First-principles data

one-shot HSE06 on r2SCAN+rVV10 orbitals and geometries predicts that an unsupported 6-cation-layer HfO₂ (010) slab cleaved from the monoclinic P21/c phase (with 2 × (O replaced by NH) on each face per 26 Å² cell) (remark: not checked against measurements; sensitive to the arrangement of H; the k-mesh can miss a band edge) has an average bulk-based EA of the two surfaces of 0.78 eV.
DFT (r2SCAN) gives wurtzite AlN with 33.3% Sc on the cation sublattice ((0001) film at +1% biaxial strain, one quasi-random Al32Sc16N48 cell, lowest unconstrained path found for polarization reversal in 48 formula units) (remark: not checked against measurements) a polarisation switching barrier of 53.8 meV per formula unit.
rev-vdW-DF2 predicts that an adlayer of atomic Cl on W(110) (1.14 nm² cell) has a Φ at 0.9 adsorbates per nm² of 4.91 eV, an average Bader charge per adsorbate at a coverage of 0.9 nm⁻² of -0.59 e, a Φ at 3.5 adsorbates per nm² of 4.61 eV, an average Bader charge per adsorbate at a coverage of 3.5 nm⁻² of -0.60 e, a Φ at 5.3 adsorbates per nm² of 4.49 eV and an average Bader charge per adsorbate at a coverage of 5.3 nm⁻² of -0.59 e.
DFT (r2SCAN) gives the Σ17 (223)[1-10] symmetric tilt grain boundary in diamond-cubic C (remark: not checked against measurements) a work of separation of the perfect crystal along the grain boundary planes of 10.77 J/m^2.
optB88-vdW//rev-vdW-DF2 gives MoO adsorbed on Mo(321) with an Si precoverage of 16.2 nm⁻² (1.11 nm² cell) (remark: the same calculation in rev-vdW-DF2 missed its lab check on clean surfaces) an E_form (ref. Mo(s), H₂O(g), H₂(g)) of -0.87 eV and an adsorption energy difference from the bare surface (positive if weaker) of 0.71 eV.
hybrid DFT (HSE06) gives a Si vacancy in 4H-SiC [P6₃mc] (4H polytype, charge -2, spin 1, on the quasi-cubic site of Si, about Cs symmetry, nucleus: Si with 4 C at 1.82 to 1.91 Å, 3.68 Å from the atom with the most spin, mean of 4 alike) (remark: not fully relaxed; the isotropic part lacks core polarization) an eigenvalue of A(²⁹Si) closest to zero of 13.1 MHz, a middle principal silicon-29 HFC value by magnitude of 13.7 MHz and a largest-magnitude principal value of the ²⁹Si hyperfine tensor of 14.4 MHz.
r2SCAN+rVV10 predicts that (cyclopentadienyl)tris(dimethylamido)hafnium adsorbed on a full inhibitor layer of (dimethylamino)trimethylsilane (bound by SiMe3(NMe2) → SiC5H14N* + ½ H2; 1.9 per nm²) on bare Ru(0001) (1.57 nm² cell) has a minimum Hf(molecule)–H(inhibitor) distance of 3.16 angstrom, a vertical distance of the precursor's Hf above the undisturbed layer's highest heavy atom of 2.8 angstrom and a total Bader charge of the adsorbed molecule of 0.01 e.
DFT-PBEsol predicts that Cd-doped antipolar orthorhombic Pbca ZrO₂ with 6.25% Cd on the cation sites and 3.12% charge-compensating O vacancies on the O sites (stress-free, one quasi-random Zr30Cd2O62 cell) (remark: not checked against measurements) has a minimum pseudocubic lattice parameter of 5.017 angstrom, a median of the three pseudocubic lattice parameters of 5.108 angstrom and a pseudocubic long-axis length of 5.257 angstrom.
DFT (r2SCAN) predicts that interstitial O in amorphous Ga-Zn oxide (Ga:Zn = 1:1) (at a site where it rests at charge 0 as a peroxide ion, with O bonded to Ga at 1.88 Å, Zn at 1.99 Å, and O bonded to Zn at 1.98 Å, Zn at 1.98 Å, Fermi level at the conduction band minimum, against ½O2) (remark: a learned potential made the glass; not checked against measurements, and a related check on crystals missed; a single hole may be bound too weakly; one site in one model) has a formation energy of the defect in the -1 charge state of 0.23 eV.
vdW-DF2 predicts that BH3 adsorbed on bare Cu(111) (coverage 1.14 per nm², intact) (remark: the same calculation in r2SCAN+rVV10 missed its lab check) has an adsorption energy referenced to half a gas-phase B₂H₆ molecule of 0.13 eV.
r2SCAN+rVV10 gives one Ag atom on free-standing monolayer h-BN with a single B vacancy whose 3 rim atoms are replaced by O (at the transition state for passing through) a ΔE_def(sheet) of 6.37 eV.
r2SCAN+rVV10 predicts that polar orthorhombic (Pca21) HfO₂ with In on 12.5% of the cation sites and Ta on 12.5% of the cation sites (stress-free, one quasi-random Hf24In4Ta4O64 cell, uniform polarization reversal through the tetragonal structure) (remark: not checked against measurements; the tetragonal structure is no minimum here, so the path may pass by others) has a polarisation switching barrier of 77.0 meV per formula unit, a relative energy of the reversed state (initial state = 0, dopants not redistributed) of 0.0 meV per formula unit and a spontaneous polarization P_s (half the switched charge along c) of 53.3 μC cm⁻².